DFT results

1. clean (110) surface of InP, surface In atom (bonded to 3 P, and to N of the adsorbate; 0.4 Å below the adsorbate-free surface's top heavy atom; one of 2 alike) beside intact adsorbed Hf(NMe2)4, at a coverage of 0.68/nm²: r2SCAN ΔSCF on r2SCAN+rVV10 geometries (remark: its lab check passed, but had no case like this) core-level In 3d5/2 binding-energy shift (relative to the substrate's own line) -0.07 eV, initial-state part of the In 3d5/2 shift (relative to the substrate's own line) -0.24 eV, final-state (screening) part of the In 3d5/2 shift (relative to the substrate's own line) 0.17 eV
2. hydroxylated bixbyite In2O3(111), with 3.4 bridging OH per nm², surface In atom (bonded to 5 O, and to Cl of the adsorbate; 1.3 Å below the adsorbate-free surface's top heavy atom) beside reacted HCl (split into Cl (on In) and H (on O)), coverage 0.56 per nm²: PBEsol ΔSCF on r2SCAN+rVV10 geometries (remark: its lab check passed, but had no case like this; other products may be lower) core-level In 3d5/2 binding-energy shift (relative to the substrate's own line) 0.52 eV
3. AlN(10-10), with one OH on each top Al and one H on each top N, In atom (bonded to 3 C, and to O of the surface) of intact adsorbed InMe3, coverage 1.08 per nm²: r2SCAN ΔSCF on r2SCAN+rVV10 geometries (remark: not checked against measurements; the surface is metastable, as it has a lower form) core-level In 3d5/2 binding-energy shift (relative to In bonded to 3 C in gaseous InMe3) -1.91 eV, initial-state part of the In 3d5/2 shift (relative to In bonded to 3 C in gaseous InMe3) -0.89 eV, final-state (screening) part of the In 3d5/2 shift (relative to In bonded to 3 C in gaseous InMe3) -1.02 eV
4. GaN(0001) with 0.75 ML OH and 0.25 ML H$_{2}$O together capping every top Ga atom, In atom (in C2H6In; bonded to 2 C, and to 2 O of the surface) of the adsorbed product of the step O-H* + InMe3 → O-InMe2* + CH4, at a coverage of 0.95/nm²: r2SCAN ΔSCF on r2SCAN+rVV10 geometries (remark: not checked against measurements; the slab has an unscreened polarization field; the surface is metastable, as it has a lower form; the product may have lower forms) core-level In 3d5/2 binding-energy shift (relative to In bonded to 3 C in gaseous InMe3) -0.91 eV, initial-state part of the In 3d5/2 shift (relative to In bonded to 3 C in gaseous InMe3) 0.20 eV, final-state (screening) part of the In 3d5/2 shift (relative to In bonded to 3 C in gaseous InMe3) -1.11 eV